LiBGeO4 (space group I-4), (100) surface, 9.0 Å film by PBE (remark: doubtful: it includes the strain energy of another functional's geometry) → γ$_{surf}$ 1.5 J/m²
Pb$_{3}$Se$_{2}$Te(010) surface (space group P2$_{1}$/m, no. 11), film thickness 8.8 Å by r2SCAN (remark: doubtful: it includes the strain energy of another functional's geometry) → γ$_{surf}$ 0.3 J/m²
TiNbO$_{4}$(010) surface (space group Cmmm, no. 65), film thickness 6.8 Å by MACE-MPA-0 (machine-learned potential) → γ$_{surf}$ 0.4 J/m²
beta-Sn(110) surface (space group I4$_{1}$/amd, no. 141), film thickness 6.3 Å by PET-OMAD-S (machine-learned potential) → γ$_{surf}$ 0.6 J/m² [experiment: Sn (I41/amd): mean surface energy 0.68 J/m² (at the melting point)]
ZrGe$_{2}$SiO$_{8}$(100) surface (space group Cmmm, no. 65), film thickness 9.3 Å by r2SCAN → γ$_{surf}$ 1.1 J/m²
NiCuAl$_{3}$(11$\bar{2}$0) surface (space group P3m1, no. 156), film thickness 4.1 Å by LDA (remark: doubtful: it includes the strain energy of another functional's geometry) → γ$_{surf}$ 1.7 J/m²
AlN (space group Fm-3m), (110) surface, 12.9 Å film by PBE → γ$_{surf}$ 3.1 J/m²
CuFeSe$_{2}$(11$\bar{2}$0) surface (space group P3m1, no. 156), film thickness 3.9 Å by MACE-MPA-0 (machine-learned potential) → γ$_{surf}$ 0.3 J/m²
CdHgS2 (space group P3m1), (11-20) surface, 4.2 Å film by r2SCAN (remark: doubtful: it includes the strain energy of another functional's geometry) → γ$_{surf}$ 0.3 J/m²
Al$_{2}$CO(11$\bar{2}$0) surface (space group P$\bar{6}$m2, no. 187), film thickness 6.9 Å by PBE (remark: doubtful: it includes the strain energy of another functional's geometry) → γ$_{surf}$ 1.2 J/m²
YSc$_{2}$InAlN$_{5}$(010) surface (space group Imm2, no. 44), film thickness 6.9 Å by PET-OMat-S (machine-learned potential) → γ$_{surf}$ 0.8 J/m²
ScInN2 (space group R-3m), (11-20) surface, 8.2 Å film by r2SCAN+D3(BJ) → γ$_{surf}$ 2.7 J/m²